Simulation summary

r2SCAN predicts that cubic HgIn2O4 [Fd-3m] has an electronic permittivity by r2SCAN of 5.59. r2SCAN gives hexagonal Mg2Ge3O8 [P63mc] an electronic permittivity by r2SCAN of 3.35. r2SCAN predicts that tetragonal MgGaAlTe4 [I-4] has an electronic permittivity by r2SCAN of 6.93. r2SCAN gives cristobalite-like germanium(IV) selenide [I-42d] an electronic permittivity by r2SCAN of 6.93. r2SCAN predicts that orthorhombic La3InTe6 [Cmc21] has an electronic permittivity by r2SCAN of 8.50. r2SCAN predicts that Ba2PCl [R-3m] has an electronic permittivity by r2SCAN of 4.99. r2SCAN predicts that Ruddlesden-Popper Ba2ZrO4 has an electronic permittivity by r2SCAN of 4.16. r2SCAN predicts that Ca2ZrTiGe2O10 [P-1] has an electronic permittivity by r2SCAN of 3.94. r2SCAN predicts that chalcopyrite copper gallium disulfide [I-42d] has an electronic permittivity by r2SCAN of 7.28. Experiment gives it an electronic permittivity of 6.15 (chalcopyrite). r2SCAN gives tetragonal rubidium tetraperoxoniobate [I-42m] an electronic permittivity by r2SCAN of 2.67. r2SCAN gives orthorhombic Ti3O3N2 [Cmcm] an electronic permittivity by r2SCAN of 7.72. r2SCAN gives monoclinic Ba3Si2As4 [C2/c] an electronic permittivity by r2SCAN of 8.56. r2SCAN gives CaGe2O5 [P-1] an electronic permittivity by r2SCAN of 3.54. r2SCAN predicts that Ba3Tm4O9 [R3] has an electronic permittivity by r2SCAN of 3.91. r2SCAN predicts that orthorhombic Ba2La2Se5 [Cmcm] has an electronic permittivity by r2SCAN of 5.61. r2SCAN gives tetragonal Cu2BeGeTe4 [I-4] an electronic permittivity by r2SCAN of 14.04.